At the r²SCAN level, Ba2PtRhN2 (space group Pmmm) shows a modulus of elasticity in shear of 43.3 GPa, a Young modulus of 114 GPa, a transverse contraction ratio of 0.31, a ρ_calc of 8.00 g/cm3, a B of 94.9 GPa and a universal elastic anisotropy (A_U) of 2.0.

According to r²SCAN, Sr2RuRhSi2 (space group P-4m2) has a modulus of elasticity in shear of 32.2 GPa, a Young modulus of 75.3 GPa, a transverse contraction ratio of 0.17, a ρ_calc of 4.85 g/cm3, a B of 23.8 GPa and a universal elastic anisotropy (A_U) of 4.1.

According to r2SCAN+rVV10, Y6Sn2BiTe3 (space group C2/m) has a modulus of elasticity in shear of 37.5 GPa, a Young modulus of 93.1 GPa, a transverse contraction ratio of 0.24, a ρ_calc of 6.30 g/cm3, a B of 60.4 GPa and a universal elastic anisotropy (A_U) of 1.0.

At the r²SCAN level, Cs2TiGe3O9 (space group P63/m) shows a modulus of elasticity in shear of 45.8 GPa, a Young modulus of 113 GPa, a transverse contraction ratio of 0.24, a ρ_calc of 4.77 g/cm3, a B of 69.8 GPa and a universal elastic anisotropy (A_U) of 0.10.

At the r2SCAN+rVV10 level, Y2ZrSb3 (space group I4/mmm) shows a modulus of elasticity in shear of 45.0 GPa, a Young modulus of 113 GPa, a transverse contraction ratio of 0.25, a ρ_calc of 6.35 g/cm3, a B of 75.9 GPa and a universal elastic anisotropy (A_U) of 1.5.

According to r²SCAN, Sr14Al8Ge3 (space group R-3) has a modulus of elasticity in shear of 19.4 GPa, a Young modulus of 48.2 GPa, a transverse contraction ratio of 0.24, a ρ_calc of 3.32 g/cm3, a B of 30.9 GPa and a universal elastic anisotropy (A_U) of 0.14.

At the r²SCAN level, Ba3Zn2Sn2 (space group C2/m) shows a modulus of elasticity in shear of 13.2 GPa, a Young modulus of 34.3 GPa, a transverse contraction ratio of 0.30, a ρ_calc of 5.27 g/cm3, a B of 28.3 GPa and a universal elastic anisotropy (A_U) of 0.87.

At the r²SCAN level, CoSi64 (space group P-43m) shows a modulus of elasticity in shear of 63.6 GPa, a Young modulus of 157 GPa, a transverse contraction ratio of 0.23, a ρ_calc of 2.39 g/cm3, a B of 96.9 GPa and a universal elastic anisotropy (A_U) of 0.26.

At the r²SCAN level, Mg4ZrAu5 (space group P4/mmm) shows a modulus of elasticity in shear of 37.2 GPa, a Young modulus of 99.2 GPa, a transverse contraction ratio of 0.33, a ρ_calc of 10.8 g/cm3, a B of 98.8 GPa and a universal elastic anisotropy (A_U) of 1.7.

According to r2SCAN+U+rVV10, alpha-VO(SO4) has a modulus of elasticity in shear of 57.2 GPa, a Young modulus of 131 GPa, a transverse contraction ratio of 0.15, a ρ_calc of 3.52 g/cm3, a B of 52.7 GPa and a universal elastic anisotropy (A_U) of 1.9. When it is measured, the density is 3.36 g/cm³ (α, powder, X-ray density).

According to r²SCAN, La4NiS7 (space group C2/m) has a modulus of elasticity in shear of 25.5 GPa, a Young modulus of 67.5 GPa, a transverse contraction ratio of 0.32, a ρ_calc of 4.71 g/cm3, a B of 62.0 GPa and a universal elastic anisotropy (A_U) of 1.7.

At the r²SCAN level, Sc3AuGa2 (space group P4/mmm) shows a modulus of elasticity in shear of 37.9 GPa, a Young modulus of 100 GPa, a transverse contraction ratio of 0.32, a ρ_calc of 6.88 g/cm3, a B of 92.7 GPa and a universal elastic anisotropy (A_U) of 1.8.

According to r²SCAN, Sc6MnGa5 (space group Immm) has a modulus of elasticity in shear of 33.9 GPa, a Young modulus of 89.0 GPa, a transverse contraction ratio of 0.31, a ρ_calc of 4.97 g/cm3, a B of 79.7 GPa and a universal elastic anisotropy (A_U) of 5.4.

According to r²SCAN, ScZrRu (space group Cmcm) has a modulus of elasticity in shear of 59.7 GPa, a Young modulus of 152 GPa, a transverse contraction ratio of 0.27, a ρ_calc of 6.88 g/cm3, a B of 112 GPa and a universal elastic anisotropy (A_U) of 0.20.

According to r2SCAN+U, CrRhGeO6 (space group P42nm) has a modulus of elasticity in shear of 121 GPa, a Young modulus of 312 GPa, a transverse contraction ratio of 0.29, a ρ_calc of 6.10 g/cm3, a B of 245 GPa and a universal elastic anisotropy (A_U) of 1.8.

According to r²SCAN, Sc10Sn3Bi3 (space group P-62m) has a modulus of elasticity in shear of 46.5 GPa, a Young modulus of 115 GPa, a transverse contraction ratio of 0.24, a ρ_calc of 6.23 g/cm3, a B of 72.1 GPa and a universal elastic anisotropy (A_U) of 0.07.

At the r²SCAN level, Ru2PdPt8 (space group C2/m) shows a modulus of elasticity in shear of 95.3 GPa, a Young modulus of 255 GPa, a transverse contraction ratio of 0.34, a ρ_calc of 18.9 g/cm3, a B of 263 GPa and a universal elastic anisotropy (A_U) of 0.21.

At the r²SCAN level, CaRh2B2N (space group I4/mmm) shows a modulus of elasticity in shear of 71.9 GPa, a Young modulus of 192 GPa, a transverse contraction ratio of 0.34, a ρ_calc of 6.47 g/cm3, a B of 196 GPa and a universal elastic anisotropy (A_U) of 1.0.

According to r²SCAN, Ca3Zn3Al (space group C2/m) has a modulus of elasticity in shear of 21.7 GPa, a Young modulus of 55.4 GPa, a transverse contraction ratio of 0.28, a ρ_calc of 3.36 g/cm3, a B of 42.0 GPa and a universal elastic anisotropy (A_U) of 1.1.

According to r2SCAN+rVV10, BaZnSiS4 (space group Fdd2) has a modulus of elasticity in shear of 20.1 GPa, a Young modulus of 52.1 GPa, a transverse contraction ratio of 0.29, a ρ_calc of 3.47 g/cm3, a B of 41.6 GPa and a universal elastic anisotropy (A_U) of 0.62.

According to r²SCAN, La2NiAl10 (space group I4/mmm) has a modulus of elasticity in shear of 51.2 GPa, a Young modulus of 127 GPa, a transverse contraction ratio of 0.24, a ρ_calc of 3.95 g/cm3, a B of 80.9 GPa and a universal elastic anisotropy (A_U) of 0.03.

According to r²SCAN, Fe3As (space group Pm-3m) has a modulus of elasticity in shear of 64.3 GPa, a Young modulus of 169 GPa, a transverse contraction ratio of 0.32, a ρ_calc of 7.89 g/cm3, a B of 153 GPa and a universal elastic anisotropy (A_U) of 0.87.

At the r²SCAN level, YPt3Zn2 (space group P63/mmc) shows a modulus of elasticity in shear of 45.1 GPa, a Young modulus of 123 GPa, a transverse contraction ratio of 0.36, a ρ_calc of 13.2 g/cm3, a B of 146 GPa and a universal elastic anisotropy (A_U) of 0.13.

At the r²SCAN level, 3c-Fe7Se8 shows a modulus of elasticity in shear of 29.2 GPa, a Young modulus of 76.4 GPa, a transverse contraction ratio of 0.31, a ρ_calc of 6.16 g/cm3, a B of 66.7 GPa and a universal elastic anisotropy (A_U) of 0.18.